First-principles data

formula, symmetry, case, functional, result
CuGaAl, P4/nmm, "(100)-oriented surface, 22.4 Å thick layer", HSE06, density of states within about 0.2 eV of the Fermi level 0.289 states/eV per atom
ScRh3C, Pm-3m, "neutral Rh-on-Sc antisite, 35-atom cell, from the pure elements", r²SCAN+D3(BJ)-ATM, formation energy 4.74 eV